Computed values

## AlTaO4 (space group R-3m)
PBE results
mass density: 7.755 g/cc
⟨d_NN⟩: 2.064 Å
a-axis length: 3.514 Å
unit cell dimension c: 16.34 Å
mean Al-site bond distance (CN = 8): 2.134 Å
lab value: AlTaO4 (alumotantite, Pbcn): density 7.47 g/cm³